Computed values

Within MACE-MPA-0 (machine-learned potential), Cd$_3$ClI$_2$P in Pm is found to have a formation energy of -0.64 eV/atom.
F$_6$K$_2$MgZn in Fm$\bar{3}$m was studied in DFT (PBEsol), where its formation energy equals -2.93 eV/atom.
Within SevenNet-0+D3(BJ) (machine-learned potential), Ga2S5 in C2/m is found to have a formation energy of -0.42 eV/atom.
Within rVV10, HfPtSe$_6$Ti in P3m1 is found to have a formation energy of -0.89 eV/atom.
When GeO2 (phase not stated) is measured, the formation enthalpy is -580 kJ/mol (298 K). germanium dioxide in C2/m was studied in SevenNet-0 (machine-learned potential), where its formation energy equals -1.63 eV/atom.
Within r2SCAN+rVV10, Cd$_2$Hg$_3$SSe$_4$ in R3m (remark: doubtful: it includes the strain energy of another functional's geometry) is found to have a formation energy of -0.43 eV/atom.
Within PET-OMat-S (machine-learned potential), BaZnIn3 in I4mm is found to have a formation energy of -0.37 eV/atom.
C$_5$Nb$_2$Si$_3$ in R3m was studied in HSE06 hybrid DFT, where its formation energy equals -0.05 eV/atom.
BaHgS$_2$ in R$\bar{3}$m was studied in SCAN (remark: doubtful: it includes the strain energy of another functional's geometry), where its formation energy equals -1.33 eV/atom.
Within DFT (PBEsol), As$_3$GaIn$_3$Sb in R3m is found to have a formation energy of -0.18 eV/atom.
Within r2SCAN+D4, BaSrCu2S2F2 in P4mm is found to have a formation energy of -2.33 eV/atom.
Within r2SCAN+D3(BJ)+SOC, Pt$_2$Zr in I4/mmm is found to have a formation energy of -1.04 eV/atom.
Hg$_2$Se$_4$TeZn$_3$ in R3m was studied in DFT (PBEsol), where its formation energy equals -0.40 eV/atom.
Ru3PtAl4 in Pmmm was studied in N12, where its formation energy equals -0.80 eV/atom.
Within DFT-LDA, FH$_2$K$_2$Rb in I4/mmm (remark: doubtful: it includes the strain energy of another functional's geometry) is found to have a formation energy of -1.15 eV/atom.
Within rev-vdW-DF2, AuGeZr in P$\bar{6}$m2 is found to have a formation energy of -0.54 eV/atom.
Within PET-MAD-S 1.6 (machine-learned potential), Ba$_3$I$_2$Pt$_2$Sr in Pm is found to have a formation energy of -1.38 eV/atom.
Within HSE06 hybrid DFT, GaGeSrZn$_2$ in I4mm is found to have a formation energy of -0.41 eV/atom.
HfTiNbN3 in I4mm was studied in SevenNet-0 (machine-learned potential), where its formation energy equals -1.54 eV/atom.
Within r2SCAN+SOC, Zn2Y6Ga3Si in I4mm is found to have a formation energy of -0.57 eV/atom.
Within RPA@PBEsol, Ni$_5$Ta in F$\bar{4}$3m (remark: doubtful: it includes the strain energy of another functional's geometry) is found to have a formation energy of -0.18 eV/atom.
AlCo$_6$Cu$_3$W$_2$ in I4mm was studied in HSE06 hybrid DFT (remark: doubtful: the cell isn't fully relaxed), where its formation energy equals 0.01 eV/atom.
Within DFT (PBEsol), perovskite O$_3$RuY is found to have a formation energy of -2.25 eV/atom.
Within r2SCAN meta-GGA, AgCd$_3$Nb$_3$Ta$_3$ in Amm2 is found to have a formation energy of 0.13 eV/atom.
MgZn3Y2Si4 in Fmmm was studied in r2SCAN-L, where its formation energy equals -0.32 eV/atom.
Cd2Zn3Se4Te in Imm2 was studied in PET-MAD-S 1.6+D3(BJ) (machine-learned potential), where its formation energy equals -0.74 eV/atom.
Within DFT (PBEsol), Ag$_2$BaCl$_6$Ge in R3 is found to have a formation energy of -1.18 eV/atom.
LaYCu2O2Te2 in P4mm was studied in HSE06 hybrid DFT, where its formation energy equals -2.04 eV/atom.
Within DFT (PBEsol), CaMgSe$_2$ in Cmcm is found to have a formation energy of -1.57 eV/atom.
Sc3CoAl3Ge2 in P-62m was studied in TM, where its formation energy equals -0.78 eV/atom.
Within HSE06 hybrid DFT, Sr2TiSnO6 in I4/m is found to have a formation energy of -2.77 eV/atom.
Within r2SCAN meta-GGA, GeSn$_2$Zr$_3$ in P3m1 is found to have a formation energy of -0.16 eV/atom.